Calculations on interstitial O near the interfaces of SiO2 on 4H-SiC(0001) and (000-1) (0.6 Å into the amorphous SiO2 from interface 2, the C face, (000-1), of 4H-SiC against SiO2, bonded to 2 Si at charge 0, bonded to 2 Si at charge -2) with HISS (remark: one site in one model; a metastable level in HSE06; includes a wider rearrangement of the stack; its rebonding leaves an atom further out short of a bond; the defect moves or rebonds away from this site; not converged with the cell's size; the same calculation in HSE06 missed its lab check) yield a position of the -1/-2 charge transition level relative to the valence-band maximum of 4H-SiC of 2.97 eV.